Simulation summary

At the r²SCAN+SOC level, Ga6GeTe10 (C2) shows a spin splitting ΔEVB of 110 meV, a valence-band spin-splitting constant of 0.41 eV Å and a CB spin splitting of 73 meV.
At the r²SCAN+rVV10 level, AgRuSb6 (C2/m) shows a N(EF) of 0.44 per eV per atom.
According to r2SCAN, CuCaRb2F6 (P4/mmm) has a formation energy per atom of -3.03 eV per atom.
According to r²SCAN+rVV10 shifted to the HSE06 gap, C20H13ClO3 (P-1) has a direct absorption onset at α = 1 μm⁻¹ of 4.06 eV, a calculated E_onset − Eg of 0.03 eV, a direct absorption onset at α = 10 μm⁻¹ of 4.16 eV, an optical absorption coefficient for vertical transitions at a wavelength of 589 nm of 0.00 per μm and a theoretical maximum power conversion efficiency of a 0.5 μm thick solar cell from direct absorption of 0.0 %.